Task: estimate the DD-PBE0 on HSE06 geometries result for the vacancy–F complex (V_{Ga}–Fᵢ) in gallium nitride (charge +1, spin 3/2, about C3v symmetry, nucleus: Ga with 4 N at 1.94 to 1.95 Å, 3.46 Å from the atom with the most spin, mean of 3 alike) (remark: a state with opposed spins is lower; the ground state is unsure; the isotropic part lacks core polarization).
Answer: ⁶⁹Ga isotropic hyperfine coupling -2.46 MHz and ⁶⁹Ga anisotropic hyperfine parameter b (A∥ = a + 2b) 0.22 MHz